* TlAg$_{3}$Al$_{4}$O$_{12}$ (Im$\bar{3}$): DFT (r2SCAN) net moment 0.00 μB/atom
* RbCa$_{23}$Zr$_{3}$TaO$_{32}$ (Cm): r²SCAN0 net moment 0.00 μB/atom
* BaZrP2 (P4/nmm): DFT (r2SCAN) net moment 0.00 μB/atom
* Co$_{2}$IrPd$_{6}$Pt (P4/mmm): DFT (r2SCAN) net moment 0.77 μB/atom
* Zr$_{2}$PdC (Cmcm): DFT (PBEsol) net moment 0.00 μB/atom
* stibioclaudetite (SbAsO$_{3}$): HSE06+D3 net moment 0.00 μB/atom
* KLa$_{3}$SnTe$_{3}$ (P2$_{1}$/m): r²SCAN+rVV10 net moment 0.00 μB/atom
* La$_{3}$Tl (Pm$\bar{3}$m): DFT (r2SCAN) (remark: the magnetic order is undecided) net moment 0.27 μB/atom
* Sr3Mg4ON4 (R-3m): DFT (r2SCAN) net moment 0.00 μB/atom
* CaNd2Os3Si9 (I4mm): DFT (r2SCAN) (remark: 4f moments left out) net moment 0.00 μB/atom
* Th$_{6}$N$_{5}$F (C2/m): DFT (PBEsol) net moment 0.00 μB/atom
* Si$_{16}$C$_{15}$N (Pm): r²SCANh net moment 0.00 μB/atom
* SrThCu2Ge2N2 (P4mm): DFT (PBEsol) net moment 0.00 μB/atom
* MgZr$_{4}$C$_{2}$N$_{3}$ (Immm): DFT (r2SCAN) net moment 0.00 μB/atom
* Ta$_{2}$WC$_{3}$ (P6$_{3}$/mmc): DFT (r2SCAN) net moment 0.00 μB/atom
* Ag$_{2}$SnCl$_{6}$ (R$\bar{3}$): r²SCAN+rVV10 net moment 0.00 μB/atom